Computed values

La2O3-type uranium sesquinitride
functional: r²SCAN
volumetric mass density: 12.54 g/cm^3
energy relative to the most stable decomposition products: 27 meV atom⁻¹
atomization energy per atom: 6.70 eV/atom
density of states at the Fermi level: 0.35 per eV per atom
experiment: density = 12.45 g/cm³ (β, hexagonal)

ZrCd (space group P4/nmm, #129)
functional: r²SCAN
formation energy from the elements: -0.14 eV/atom

Mn2Fe4GeSi (space group R-3m)
functional: r²SCAN
maximum magnetic moment on an individual atom: 2.84 μB
magnetisation μ_0M: 0.00 T
magnitude of the spin polarization at the Fermi level: 0.0 %
energy change from FM to the most stable non-FM ordering: -108 meV per magnetic atom

YInF6 (space group P-1, #2)
functional: HSE
calculated smallest direct gap: 7.01 eV

BC8N (space group R3m)
functional: GGA-PBE
formation energy from the elements: -0.04 eV/atom

Mn2NH2 (space group C2/m, #12)
functional: r²SCAN
formation energy from the elements: -0.21 eV/atom

Au2ReCl6 (space group Fm-3m, #225)
functional: r²SCAN
maximum magnetic moment on an individual atom: 1.61 μB
magnetisation μ_0M: 0.00 T
magnitude of the spin polarization at the Fermi level: 0.0 %
energy change from FM to the most stable non-FM ordering: -79 meV per magnetic atom

Cs2LiAl3F12 (space group P4332)
functional: r2SCAN0
volumetric mass density: 4.07 g/cm^3
energy relative to the most stable decomposition products: 9 meV atom⁻¹

sodium tetrafluoroaurate (space group P4/mcc, #124)
functional: DD-r2SCANH with spin-orbit coupling
smallest vertical gap relative to the band gap E_g, both from DD-r2SCANH: 0.00 eV

ordered Ge0.5Si0.5C (space group I-42d, #122)
functional: HSE
calculated smallest direct gap: 2.35 eV

TiSn2O4 (space group P2_1/c, #14)
functional: r²SCAN
formation energy from the elements: -2.18 eV/atom

BaSb2O4 (space group Pccn)
functional: a learned potential, harmonic, on a structure that the potential relaxed and DFT didn't
wavenumber of the lowest-lying q = 0 optical phonon computed with an ML potential (negative for an unstable mode): 11 1/cm
maximum phonon frequency at Γ from a machine-learned interatomic potential (no NAC): 650 1/cm
lowest vibrational wavenumber among modes that double the unit cell (machine-learned force field, negative when imaginary): 23 1/cm
most negative phonon frequency (MLIP, 0 if no imaginary modes): 0 1/cm
MLIP maximum phonon frequency: 663 1/cm
mean phonon frequency ⟨ω⟩ (MLIP): 277 1/cm

ordered Mg0.5Zn0.5Be2N2 (space group R3m, #160)
functional: HSEsol
magnetic moment: 0.00 μB/atom

β-hafnium nitride bromide (space group R-3m, #166)
functional: DD-r2SCANH with spin-orbit coupling
smallest vertical gap relative to the band gap E_g, both from DD-r2SCANH: 0.73 eV

EuDy2S4 (space group Pnma)
functional: r²SCAN
remark: 4f moments left out
maximum magnetic moment on an individual atom: 6.82 μB
magnetisation μ_0M: 0.00 T
energy change from FM to the most stable non-FM ordering: -1 meV per magnetic atom

Hf(TeO3)2 (space group P2_1/c, #14)
functional: GGA-PBE
average volume per atom: 19.2 A^3/atom